[HSE06@PBE] SnS2 (stannic sulfide), two-dimensional (2D) nanosheet, -2.4% biaxial strain in its plane: conduction band minimum below the vacuum level = 4.79 eV
[HSE] Pt1 S6 Sn2, two-dimensional (2D) nanosheet: conduction band minimum below the vacuum level = 4.58 eV
[HSE] AgF, sheet, -1% biaxial strain in its plane: conduction band minimum below the vacuum level = 5.41 eV
[HSE] Bi2 Ge2 Te5, two-dimensional (2D) nanosheet: conduction band minimum below the vacuum level = 4.10 eV
[GGA-PBEsol] As1 Cl1 Te1, two-dimensional (2D) nanosheet (remark: doubtful): conduction band minimum below the vacuum level = 3.66 eV
[LDA] GeSb2Te4 (GST-124), two-dimensional (2D) nanosheet, +2% uniaxial strain along a shortest lattice vector, other dimensions held (remark: doubtful): conduction band minimum below the vacuum level = 5.10 eV
[GGA-PBEsol] Ge2 Se1 Te1, two-dimensional (2D) nanosheet (remark: doubtful): conduction band minimum below the vacuum level = 3.55 eV
[LDA] TiS2 (titanium disulphide), two-dimensional (2D) nanosheet, on the lattice of HfS2: conduction band minimum below the vacuum level = 5.88 eV